Calculated properties

crystal  space group  method  bulk modulus [GPa]
V6SiP  Pm-3  r2SCAN  215
rhombohedral holmium iron carbide (Ho₂Fe₁₇C₃)  R-3m, no. 166  r2SCAN  155
tetragonal Cu₂HgSiS₄  I-42m, no. 121  r2SCAN  81
orthorhombic intermetallic W₂RhIr₅  Amm2, no. 38  r2SCAN  371
Hf4NiZn3  P4/mmm  r2SCAN  130
rhombohedral intermetallic Ba₄In₃  R-3, no. 148  r2SCAN  22
tetragonal intermetallic WZnAl₂  I4/mmm, no. 139  r2SCAN  165
orthorhombic calcium ytterbium oxide (CaYb₂O₄)  Pnma, no. 62  r2SCAN  120